We ran RPBE ΔSCF on r2SCAN+rVV10 geometries on a surface Ti atom (bonded to 10 Si; 2.1 Å below the surface's top heavy atom; one of 4 alike) of clean (001)-oriented C54 TiSi2 surface (remark: its lab check passed, but had no case like this; the thin slab distorts; the surface is metastable, as it has a lower form; its calibration, in a metal, may not carry over) and found that its Ti 2p3/2 core-level binding energy (CLBE, Fermi-level reference, aligned to one measured peak) is 453.70 eV.

We ran PBEsol ΔSCF on r2SCAN+rVV10 geometries on a surface Ti atom (bonded to 3 O, and to 2 O of the adsorbate; 0.8 Å above the adsorbate-free surface's top heavy atom) beside intact adsorbed O2 on O-terminated TiN(111) (1 ML of O on the sites of the next N layer, with H on one third of the O atoms) (adsorbed at a surface density of 1.08 × 10¹⁴ per cm²) (remark: its lab check passed, but had no case like this; an idealized termination; its calibration, in a metal, may not carry over; at best metastable, as a reacted form is lower; a bond of the surface opens) and found that its Ti 2p3/2 core-level binding energy (CLBE, Fermi-level reference, aligned to one measured peak) is 455.86 eV.